WC predicts that a sheet of TiS2 (on the lattice of TiSe2) has an ionization energy of 6.0 eV.

DFT (PBEsol) predicts that a freestanding sheet of B2PN (+1.6% uniaxial strain along the shortest lattice vector) has an ionization energy of 5.2 eV.

hybrid DFT (HSE06) predicts that a freestanding sheet of ZrTiSnSe6 (biaxially strained in plane by -1.2%) has an ionization energy of 6.1 eV.

r2SCAN+D3(BJ) predicts that a freestanding sheet of gallium selenide has an ionization energy of 6.1 eV.

SCAN predicts that a freestanding sheet of molybdenum disulfide (uniaxial strain of +1% in the sheet plane, transverse to the shortest primitive vector) has an ionization energy of 6.2 eV.

hybrid DFT (HSE06) gives a sheet of SnSSe (remark: doubtful) an ionization energy of 6.0 eV.

DFT (LDA) predicts that a freestanding sheet of TiSSe (fixed SnSSe cell) (remark: doubtful) has an ionization energy of 5.8 eV.

DFT (PBEsol) gives a freestanding sheet of Sc2Sb2SeS3Te2 (remark: doubtful) an ionization energy of 6.1 eV.

HSE06@PBE predicts that a freestanding sheet of InGaTe2 has an ionization energy of 5.7 eV.

PBEsol+SOC gives a freestanding sheet of ScGe2SbS5 (biaxially strained in plane by +1.5%) (remark: doubtful) an ionization energy of 6.5 eV.

PBE0@PBE predicts that a sheet of BN has an ionization energy of 7.0 eV.

DFT (LDA) predicts that a sheet of GaTe has an ionization energy of 5.5 eV.

DFT (r2SCAN) gives a freestanding sheet of SnSeTe (remark: doubtful) an ionization energy of 5.7 eV.

DFT (PBEsol) gives a freestanding sheet of cadmium chloride an ionization energy of 7.9 eV.

hybrid DFT (HSE06) gives a freestanding sheet of SnPt2Se6 an ionization energy of 6.0 eV.

hybrid DFT (HSE06) gives a freestanding sheet of SnPbSSe (remark: doubtful) an ionization energy of 3.8 eV.

DFT (PBEsol) predicts that a freestanding sheet of Sb2SeTe2 (biaxially strained in plane by +3%) (remark: doubtful) has an ionization energy of 5.6 eV.

hybrid DFT (HSE06) gives a sheet of GeSb2STe3 (+1.6% uniaxial strain along a shortest lattice vector, other dimensions held) (remark: doubtful) an ionization energy of 4.6 eV.

HSE06@PBE predicts that a freestanding sheet of Bi5SbSeTe8 (biaxially strained in plane by +1%) has an ionization energy of 5.6 eV.

LAK predicts that a sheet of GeBi2STe3 (remark: doubtful) has an ionization energy of 5.3 eV.

DFT (LDA) gives a freestanding sheet of tin selenide (biaxially strained in plane by +2%) (remark: doubtful: the k-points may have missed a band edge, or a crossing of bands) an ionization energy of 4.8 eV.

DFT (PBEsol) gives a freestanding sheet of BiSbSe2Te (+4% uniaxial strain along the shortest lattice vector) an ionization energy of 5.6 eV.

DFT (r2SCAN) predicts that a freestanding sheet of W2S3Se (remark: doubtful) has an ionization energy of 5.9 eV.

DFT (PBE) gives a freestanding sheet of W2Se3Te (biaxially strained in plane by +1%) (remark: doubtful) an ionization energy of 5.2 eV.